CeCu6O8Cl (space group Fm-3m) by HSE06 hybrid DFT -> max abs(m) in Cu atomic spheres 0.71 μ_B
Ta3Al (space group Pm-3n) by r2SCAN meta-GGA -> orbital-resolved DOS at E_F for Ta 5d (eV⁻¹ per Ta atom) 1.44, orbital-resolved DOS at E_F for Al 3p (eV⁻¹ per Al atom) 0.45
LiAcMn2H8 (space group R-3) by r2SCAN meta-GGA -> minimum manganese–hydrogen bond distance d_min 1.83 Å, minimum lithium–hydrogen bond distance d_min 1.87 Å, minimum actinium–hydrogen bond distance d_min 2.50 Å
La3Pd7Ag2 (space group R-3m) by r2SCAN meta-GGA -> mean atoms-in-molecules (AIM) charge on La 1.50 e, mean atoms-in-molecules (AIM) charge on Pd -0.58 e, mean atoms-in-molecules (AIM) charge on Ag -0.23 e
Ta3Ir (space group Pm-3n) by r2SCAN meta-GGA -> mean atoms-in-molecules (AIM) charge on Ta 0.78 e, mean atoms-in-molecules (AIM) charge on Ir -2.34 e
NaTl2AlF6 (space group R-3m) by HSE06 hybrid DFT -> calculated band gap 5.96 eV
Ba8AuAs5 (space group I-4) by r²SCAN+rVV10 -> occupation n_4p per As atom 4.9, centre of gravity of the occupied As 4p states with respect to the top of the valence band -0.74 eV
Si2Te2I (space group P-1) by r²SCAN+SOC -> spin-splitting energy ΔE (VB) 0.00 meV, spin-splitting parameter α of the valence band 0.00 eV Å, conduction-band spin splitting 0.00 meV, spin-splitting parameter α of the conduction band 0.00 eV Å
Tl2MnBrCl3 (space group Immm) by r²SCAN+U+rVV10 -> n-type DOS effective mass 1.6 mₑ, CB effective density of states at 300 K 5.2e+19 cm⁻³, energy separation to the next conduction band of the same spin 0.12 eV, hole effective mass 2.6 mₑ, density of states effective mass of holes 2.9 mₑ, hole effective density of states (Nv) at 300 K 1.3e+20 cm⁻³
CrRh3Zn2 (space group P4/mmm) by r2SCAN meta-GGA -> calculated band gap 0.00 eV
La5Sc4Pt4 (space group I4/m) by r2SCAN meta-GGA -> orbital-resolved DOS at E_F for La 5d (eV⁻¹ per La atom) 1.21, orbital-resolved DOS at E_F for La 4f (eV⁻¹ per La atom) 0.12, orbital-resolved DOS at E_F for Sc 3d (eV⁻¹ per Sc atom) 1.00, orbital-resolved DOS at E_F for Pt 5d (eV⁻¹ per Pt atom) 0.13
RbCuCdF6 (space group Imma) by r2SCAN meta-GGA -> spacing between the uppermost valence band and the next one of like spin 0.24 eV
KNiH9C2O10 (space group P-1) by r²SCAN+U -> elastic constant C45 1.2 GPa, elastic constant C46 9.2 GPa, elastic constant C56 -0.6 GPa
Mg5NiAg6 (space group Immm) by r2SCAN meta-GGA -> orbital-resolved DOS at E_F for Ni 3d (eV⁻¹ per Ni atom) 1.09, orbital-resolved DOS at E_F for Ag 4d (eV⁻¹ per Ag atom) 0.037
Rh4In3Sn (space group I4/mmm) by r2SCAN meta-GGA -> occupation n_5s per Sn atom 1.2, centre of gravity of the occupied Sn 5s states with respect to the Fermi energy -8.94 eV, occupation n_5p per Sn atom 2.5, centre of gravity of the occupied Sn 5p states with respect to the Fermi energy -4.66 eV
HgZr2Br4 (space group C2/m) by r²SCAN+SOC -> spin-splitting energy ΔE (VB) 0.00 meV, spin-splitting parameter α of the valence band 0.00 eV Å, conduction-band spin splitting 0.00 meV, spin-splitting parameter α of the conduction band 0.00 eV Å